DFT results

Calculations on NaPO2F2 [P-1, No. 2] with DFT (r2SCAN) yield a hole mass (at 8° from c) of 18 m_e.

With DFT (r2SCAN), we obtain for TlSrF5 [C2/c, No. 15] a hole mass (normal to the bc plane) of 1.0 m_e and a hole mass (along b) of 1.4 m_e.

With DFT (r2SCAN), we obtain for Dy3CoGaS7 [P63, No. 173] a hole mass (in the ab plane) of 10 m_e and a hole mass (along c) of 2.4 m_e.

Calculations on La2YScSe6 [P21/c, No. 14] with r²SCAN+rVV10 yield a hole mass (at 7° from the normal to the ab plane) of 0.24 m_e, a hole mass (at 7° from a) of 1.1 m_e and a hole mass (along b) of 1.1 m_e.

Calculations on Tl3La2UTe6 [C2/m, No. 12] with r²SCAN+rVV10 yield a hole mass (at 4° from a) of 13 m_e, a hole mass (along b) of 16 m_e and a hole mass (at 4° from the normal to the ab plane) of 35 m_e.

Calculations on BSF [P21/m, No. 11] with r²SCAN+rVV10 yield a hole mass (along b) of 0.19 m_e, a hole mass (at 5° from a) of 7.5 m_e and a hole mass (at 5° from the normal to the ab plane) of 15 m_e.

With r²SCAN+U, we obtain for Li4CoFeO6 [P1, No. 1] a hole mass (at 4° from [01−1]) of 3.8 m_e, a hole mass (at 14° from [101]) of 14 m_e and a hole mass (at 15° from [1−1−1]) of 16 m_e.

Calculations on HoAl3Cl12 [P3112, No. 151] with r²SCAN+rVV10 yield a hole mass (in the ab plane) of 29 m_e.

With r²SCAN+rVV10, we obtain for C14H10CdO6 [P2/c, No. 13] a hole mass (at 4° from c) of 5.5 m_e, a hole mass (at 4° from the normal to the bc plane) of 20 m_e and a hole mass (along b) of 44 m_e.

Calculations on NaTmP2O7 [C2] with DFT (r2SCAN) yield a hole mass (at 22° from [101]) of 3.0 m_e, a hole mass (along b) of 3.3 m_e and a hole mass (along [10−1]) of 9.2 m_e.

With r²SCAN+rVV10, we obtain for K4SnSiS6 [P1, No. 1] a hole mass (at 5° from [11−1]) of 4.1 m_e, a hole mass (at 17° from [1−11]) of 10 m_e and a hole mass (at 7° from [1−1−1]) of 14 m_e.

Calculations on Li2AgF6 [P42/mnm, No. 136] with DFT (r2SCAN) yield a hole mass (in the ab plane) of 1.9 m_e.